When a neutral Pd-on-Cd antisite in Pd5CdP (P4/mmm) (28-atom cell, from the pure elements) is calculated with DFT (r2SCAN), the defect formation energy is 1.4 eV.